DFT results

trigonal In3PtPd2 (P-3m1) by DFT-LDA → electronic DOS in a window of about ±0.4 eV centered on the Fermi energy 0.350 states/eV per atom, formation energy referenced to the Pm-3m phases of PdIn and PtIn -12.75 meV atom⁻¹
ZrSi2 (P21/m) by BEEF-vdW → calculated band gap 0.0 eV; vs measured: ZrSi2 (phase not stated): band gap = 0 eV (metallic, no gap)
tetragonal Li2CsTeBr (I4mm), in the unit cell of CsLi2TeCl by HSE06 hybrid DFT → calculated band gap 3.5 eV
orthorhombic Pd2V (Immm), [001] axis strained uniaxially by -1.6% by mBEEF → electronic DOS in a window of about ±0.2 eV centered on the Fermi energy 0.801 states/eV per atom, average Fermi velocity 4.145 10⁵ m/s, energy difference ΔE with respect to the unstrained lattice 2.227 meV atom⁻¹, uniaxial stress (tension positive) -2.722 GPa